We ran BEEF-vdW + harmonic transition-state theory on rescaled rev-vdW-DF2 geometries and vibrations on inward diffusion of O at the Ir(111) surface (the most weakly bound atom of an adsorbed layer of 5.2 O atoms/nm² (3 per cell), with the others left on the surface, from its most stable site on the surface to that up to 2.15 Å deep) (remark: not checked against measurements; rough, as the saddle is mainly a motion of other atoms) and found that its log10 of the rate constant in s⁻¹ (200 °C) is -19.1, its log10 of the rate constant in s⁻¹ (300 °C) is -13.5 and its log10 of the rate constant in s⁻¹ (400 °C) is -9.6. We ran r²SCAN+rVV10 on the reaction HF(g) → HF(surface, split or whole) on HF/a-HfO<sub>2</sub> at 5.0 HF adsorbed per nm², with 6.7 OH per nm² before adsorption (cell area 1.20 nm²) (remark: not checked against measurements; a rebuilt layer, which a real surface needn't reach; one patch of a glass that a learned potential made) and found that its mean reaction energy (from zero up to this coverage) is -1.49 eV and its mean reaction energy (from 3.3 per nm² up to this coverage) is -1.35 eV. We ran RPBE on rescaled r²SCAN geometries on a free-standing 1.12 nm thick (112) film of TaAs [I41md] (10 atomic layers, unlike faces with the top one Ta-terminated, 300 K, current along [11-1]) (remark: not checked against measurements; functionals differ widely on its moments) and found that its ballistic conductance per width is 2.96 G₀/nm, its ballistic conductance per cross-sectional area is 0.202 ×10¹⁵ S/m², its ratio to the bulk's ballistic conductance per area is 8.11, its ratio to the bulk's conductivity (at the same constant relaxation time) is 3.60 and its share of the ballistic conductance in the majority spin channel is 47 %. We ran transition-state theory on optB88-vdW//r²SCAN+rVV10 on the reaction Mo(NtBu)2(NMe2)2 → Mo(NtBu)2(NMe2)* + NMe2* (Mo(NtBu)2(NMe2)2 = bis(tert-butylimido)bis(dimethylamido)molybdenum) at a full inhibitor layer of ethanol (bound by EtOH → C2H5O* + ½ H2; 5.9 per nm²), less one molecule per cell, on clean (110) surface of molybdenum (in-plane cell area 1.54 nm², pressure of the gas 10 Pa) (remark: not checked against measurements; a lower path may exist; a product has no bond to the surface, and might desorb; from a constrained structure, not a true saddle; the inhibitors move aside, over an unknown barrier; the product can fall back, so it assumes a further step that takes 1 s; the reference layer relaxed to a lower form; with estimated vibrations) and found that its log10 of the net rate per site in s⁻¹, ignoring competing reactions (150 °C) is -24.2, its log10 of the net rate per site in s⁻¹, ignoring competing reactions (250 °C) is -21.0 and its log10 of the net rate per site in s⁻¹, ignoring competing reactions (350 °C) is -19.0. We ran TASK on hexagonal LaRh<sub>3</sub>Si<sub>2</sub> [P6/mmm] (remark: not checked against measurements; the lattice has imaginary phonons at 295 K in one or more functionals) and found that its ballistic conductance per area (across the (0001) plane) is 0.667 ×10¹⁵ S/m², its ballistic conductance per area (across the (10-10) plane) is 0.236 ×10¹⁵ S/m², its ballistic conductance per area (across the (11-20) plane) is 0.237 ×10¹⁵ S/m², its ballistic conductance per area (across the (10-11) plane) is 0.565 ×10¹⁵ S/m² and its ballistic conductance per area (mean over all planes) is 0.419 ×10¹⁵ S/m². We ran RPBE ΔSCF on r²SCAN+rVV10 geometries on a surface Ru atom (bonded to 9 Ru, and to C and Co of the adsorbate; level with the adsorbate-free surface's top heavy atom; one of 2 alike) beside reacted CoCp(CO)2 (split into C6H5CoO (on Ru) and CO (on Ru)) on bare Ru(0001) (coverage 0.99 per nm²) (remark: its lab check passed, but had no case like this; other products may be lower) and found that its core-level Ru 3d5/2 binding energy (from the Fermi level, calibrated to one measured line) is 279.71 eV and its core-level Ru 3d5/2 binding-energy shift (relative to the substrate's own line) is -0.28 eV. When the gas-phase oxidative addition NbCp(CO)3 + NH3 → NbH(NH2)Cp(CO)3 is calculated with ωB97X-D3(BJ), the N-H distance (broken bond, in the product) is 2.62 Å, the N-H Mayer bond order (broken bond, in the product) is 0.00, the Nb-N distance (new bond in the product) is 2.13 Å, the Nb-N Mayer bond order (new bond in the product) is 0.96, the Nb-H distance (new bond in the product) is 1.80 Å and the Nb-H Mayer bond order (new bond in the product) is 0.77. We ran PBE0-D4//rev-vdW-DF2 on GeBr<sub>4</sub> as a crystalline solid (molecular solid, space group: P21/c, formula units per primitive cell: 4) (remark: the same calculation in rev-vdW-DF2 missed its lab check on differences between like compounds) and found that its static sublimation energy (no vibrations) is 70.8 kJ/mol, its sublimation enthalpy at 298 K is 65.8 kJ/mol and its D4 dispersion part of the static sublimation energy is 79.9 kJ/mol.